## monoclinic ZrO$_{2}$ (No. 14), pair made of a hydrogen interstitial and zirconium-site niobium, charge +1, spin 1/2, about C1 symmetry, nucleus: Zr with 7 O at 2.05 to 2.28 Å, 3.43 Å from the atom with the most spin
PBEsol on HSE06 geometries results
remark: not checked against measurements
quadrupole coupling eQVzz/h of ⁹¹Zr: -24.2 MHz

## Hf1 O4 Zr1 (No. 7), pair made of hafnium-site tungsten and hafnium-site gallium, polar orthorhombic phase, Hf and Zr in alternate (001) planes, charge 0, spin 1/2, about C1 symmetry, nucleus: Zr with 7 O at 2.06 to 2.27 Å, 3.39 Å from the atom with the most spin
HSE06 results
remark: not checked against measurements
quadrupole coupling eQVzz/h of ⁹¹Zr: 30.8 MHz
field-gradient asymmetry η: 0.60